tetragonal LiAg<sub>3</sub> (#139), +1.5% biaxial strain in the (001) plane
functional: revPBE+D3(BJ)
electronic density of states near the Fermi level (within about 0.2 eV): 0.290 states/eV per atom
mean Fermi velocity ⟨v<sub>F</sub>⟩: 10.86 10⁵ m/s

Co2AgAl (P-6m2)
functional: PBE
volume per atom: 13.4 Å³/atom